Computed values

Ga_Al near the a-Al2O3/a-InGaZn4O7 interface, 2.0 Å into the amorphous Al2O3 from interface 1, at a site bonded to 4 O | hybrid DFT (HSE06) (remark: one site in one model; shallow levels aren't counted) | q for E_VBM ≤ EF ≤ E_CBM in a-InGaZn4O7 0.00 e
near-interfacial V_O defect with one F atom added, a-HfO2 on a-InGaZn4O7, 0.9 Å into the amorphous InGaZn4O7 from interface 2 | DFT (r2SCAN) (remark: one site in one model; shallow levels aren't counted) | q for E_VBM ≤ EF ≤ E_CBM in a-InGaZn4O7 1 e